{"compound": "WMnNiAl", "space_group": "F-43m", "system": "+4.5% shear strain between [001] and [110]", "method": "HSE06", "minimum optical phonon frequency ω_min at the Γ point (imaginary modes negative) [cm-1]": 157.3}